Calculated properties

an O vacancy near the interface of amorphous HfO2 on amorphous Al2O3, 3.0 Å into the amorphous HfO2 from interface 1, at a site bonded to 3 Hf; TASK (remark: one site in one model; shallow levels aren't counted; a lower structure may be missing); thermodynamically stable charge state with EF at the valence band maximum of amorphous HfO2: 2 e; stable charge state at the CBM of amorphous HfO2: 0.00 e
hydrogen interstitial close to the amorphous HfO2/amorphous SiO2 interface, 0.1 Å from interface 1 in a-HfO2, bonded to 1 O for q = +1 and to 1 Si for q = -1; r2SCAN (remark: one site in one model; shallow levels aren't counted; includes a wider rearrangement of the stack); thermodynamically stable charge state with EF at the valence band maximum of amorphous HfO2: 1 e; stable charge state at the CBM of amorphous HfO2: -1 e